With HSE06 at r²SCAN's lattice, we obtain for the complex formed by a vacancy on the arsenic sublattice and an interstitial hydrogen atom in GaAs (trigonal C_3v center, charge q = +2) a H-Ga bond distance at the defect in the 64-site cell with one k-point of 1.612 angstrom.
With r2SCAN, we obtain for the complex formed by a substitutional tellurium impurity at the phosphorus site and an interstitial hydrogen atom in GaP (trigonal C_3v center, charge q = 0) (remark: the cell may be too small) a H-Ga bond distance at the defect in the 64-site cell with one k-point of 1.621 angstrom and a net μ_spin of 0 Bohr magnetons.